{"compound": "HfZrGe2O8", "space_group": "Pm", "method": "DFT (PBEsol)", "mean distance from Ge to its 7 nearest neighbours [Å]": 2.178}